Calculated properties

At the r²SCAN level, a complex of a missing arsenic atom and a beryllium-on-aluminum substitution in aluminum arsenide (AlAs) (charge +2, C3v symmetry, local vibrational mode: the 2nd highest of 2 found about its light atoms, in a phonon gap) (remark: its lab check passed, but had no case like this) shows a mode frequency (harmonic) of 303 cm-1 and a vibrational wavenumber in the harmonic approximation using a cell with 64 sites and a single k point of 301 cm-1.
At the r²SCAN level, a complex of a nitrogen-on-oxygen substitution and an aluminum-on-titanium substitution in anatase titania (I41/amd, #141) (+1 charge state, slightly distorted from Cs to C1 symmetry) shows a N-O bond distance at the defect site of 1.339 Å, an average distance between the defect Al atom and 2 neighboring O atoms of 1.778 Å and a total spin moment m_spin of 1 μ_B.